{"compound": "GeSe2", "space_group": "Fdd2, #43", "system": "antimony substitutional on germanium (site 1 of 2), substitution level 1/12", "method": "GGA-PBEsol", "substitution energy [eV]": 0.7}
{"compound": "Ge5Si9", "space_group": "R3m", "system": "As substituting for Ge (site 1 of 5), 1 in 15", "method": "DFT-LDA", "remark": "doubtful: it includes the strain energy of another functional's geometry", "substitution energy [eV]": 0.6}
{"compound": "ZrN", "space_group": "I4/mmm", "system": "Sc substituting for Zr, under +3% of biaxial strain in the (001) plane, 1 in 16", "method": "SevenNet-0 (machine-learned potential)", "substitution energy [eV]": -0.7}
{"compound": "CoNiSi6Ti", "space_group": "P3m1, #156", "system": "ruthenium substitutional on cobalt, substitution level 1/4", "method": "PW91", "remark": "doubtful: it includes the strain energy of another functional's geometry", "substitution energy [eV]": 0.8}
{"compound": "ordered Sn0.1Si0.4Ge0.5", "space_group": "I-4, #82", "system": "gallium substitutional on silicon, substitution level 1/12", "method": "GGA-PBEsol", "remark": "doubtful: it includes the strain energy of another functional's geometry", "substitution energy [eV]": 0.2}
{"compound": "ordered Ga0.6Al0.4As", "space_group": "Cm, #8", "system": "zinc substitutional on gallium (site 1 of 3), substitution level 1/9", "method": "GGA-PBEsol", "remark": "doubtful: it relaxed to a cell whose proportions differ from the given one's by over 8%", "substitution energy [eV]": 0.7}
{"compound": "Co2Mo", "space_group": "Fd-3m, #227", "system": "copper substitutional on cobalt, substitution level 1/16", "method": "GGA-PBEsol", "substitution energy [eV]": 0.5}
{"compound": "GaIn5P6", "space_group": "Pm, #6", "system": "zinc substitutional on indium (site 1 of 5), substitution level 1/10", "method": "DFT-LDA", "substitution energy [eV]": 0.5}